## C diffusion along the Σ7 (21-30)[0001] symmetric tilt grain boundary in hcp Ru
GGA-PBEsol results
remark: the same calculation in r2SCAN missed its lab check
segregation energy referenced to the solute's lowest-energy site in bulk Ru (negative values favor segregation): -1.30 eV